PET-OMAD-S (machine-learned potential) run on orthorhombic C₆PbSi₅ in Pmm2 finished: bulk modulus = 192 GPa
MACE-MPA-0 (machine-learned potential) run on orthorhombic TiIr intermetallic in Cmcm finished: bulk modulus = 231 GPa
HSE06 run on rhombohedral Mg₂RuGa₃ intermetallic in R3̄m finished: bulk modulus = 103 GPa
PBEsol run on hexagonal LaCaNi₄In₂ intermetallic in P6̄m2 finished: bulk modulus = 63 GPa
PBEsol run on tetragonal Rb₂NaLuF₆ (rubidium sodium lutetium fluoride) in I4/m finished: bulk modulus = 38 GPa
LDA run on Be5Cu in F-43m finished: bulk modulus = 142 GPa
PBEsol run on orthorhombic TaMoAu₂ intermetallic in Cmmm finished: bulk modulus = 229 GPa
PET-MAD-S 1.6+D3(BJ) (machine-learned potential) run on tetragonal AsBi₂In₄P in I4̄ finished: bulk modulus = 49 GPa
LDA run on orthorhombic H₅I₂N in Imm2 finished: bulk modulus = 15 GPa
PET-OMAD-S (machine-learned potential) run on orthorhombic Ca₂PdSi (calcium palladium silicide) in Amm2 finished: bulk modulus = 49 GPa
SevenNet-l3i5 (machine-learned potential) run on monoclinic Ba₂SrZn₃O₆ (barium strontium zinc oxide) in C2 finished: bulk modulus = 84 GPa
rVV10 run on monoclinic CdSn₂I₆ (cadmium tin iodide) in C2/m finished: bulk modulus = 18 GPa
PBEsol run on Ga4Pb in I4/m finished: bulk modulus = 54 GPa
PBEsol run on rhombohedral MgLa₂FeSe₆ (magnesium lanthanum iron selenide) in R3̄ finished: bulk modulus = 63 GPa
PBEsol run on orthorhombic BaIr₂B₂ (barium iridium boride) in Fddd finished: bulk modulus = 168 GPa
r2SCAN run on cubic VMo₃ intermetallic in Fm3̄m finished: bulk modulus = 257 GPa